Compound	System	Functional	Remark	Result
BP (space group F-43m) doped with Si to 2.7×10²¹ cm⁻³ (6.25% substitution of B)	periodic charge-neutral doping, pristine r2SCAN lattice constants, SOC not included	LAK on r2SCAN geometries	the same calculation in HSE06 missed its lab check	optical effective mass m*_opt from rigidly filling the undoped host's conduction band with as many electrons 0.452 mₑ; unscreened plasma frequency ħω_p (rigid-band model of the undoped host, same electron density) 2.86 eV
Sb-substituted 2H-MoTe2 (P63/mmc, 2.08% of Te replaced, N_Sb = 5.4×10²⁰ cm⁻³)	bulk layered material, ordered neutral dopants, lattice constants fixed at pristine r2SCAN+rVV10 values, SOC neglected	r2SCAN on r2SCAN+rVV10 geometries	the same calculation in HSE06 missed its lab check; the sampled k-points may miss some valleys	hole effective mass from the plasma frequency (undoped host in jellium, same p) 1.25 mₑ; unscreened plasmon energy of the undoped host at matched hole density in a homogeneous neutralizing background 0.772 eV
InAlP2 (P-4m2) with 6.25% of the P sites occupied by Te (1.4×10²¹ cm⁻³)	chemically ordered alloy, periodic neutral impurities, r2SCAN lattice of the undoped host, spin-orbit coupling neglected	TASK on r2SCAN geometries	the same calculation in HSE06 missed its lab check	optical effective mass m*_opt from rigidly filling the undoped host's conduction band with as many electrons 0.455 mₑ; unscreened plasma frequency ħω_p (rigid-band model of the undoped host, same electron density) 2.03 eV
AlP (F-43m) with Mg on 1.56% of the Al sites (3.8×10²⁰ cm⁻³)	periodic array of neutral dopants, at the undoped r2SCAN lattice, no spin-orbit coupling	r2SCAN	the same calculation in HSE06 missed its lab check	optical mass m_opt of the pristine host in the rigid-band approximation (RBA) at equivalent hole doping 0.627 mₑ; unscreened plasma energy of the undoped host in the rigid-band approximation at the same hole concentration 0.914 eV
fluorine-doped TiO2 in the anatase (I41/amd) structure (F on 3.12% of O sites, 1.8×10²¹ F atoms per cm³)	periodic charge-neutral doping, pristine r2SCAN lattice constants, SOC not included	LAK on r2SCAN geometries	the same calculation in HSE06 missed its lab check	optical effective mass m*_opt from rigidly filling the undoped host's conduction band with as many electrons 1.14 mₑ; unscreened plasma frequency ħω_p (rigid-band model of the undoped host, same electron density) 1.49 eV
fluorine-doped anatase TiO2 (I41/amd), 1.56% O-site substitution, 9.1×10²⁰ cm⁻³	periodic charge-neutral doping, pristine r2SCAN lattice constants, SOC not included	TASK on r2SCAN geometries	the same calculation in HSE06 missed its lab check	optical effective mass m*_opt from rigidly filling the undoped host's conduction band with as many electrons 0.911 mₑ; unscreened plasma frequency ħω_p (rigid-band model of the undoped host, same electron density) 1.18 eV